Simulation summary

We ran PBEsol on Si: the Si(001) surface with 1 Cl, 1 P, 1 Si and 2 H added, structure 19bfd8 and found that its energy from the start is -0.29 eV.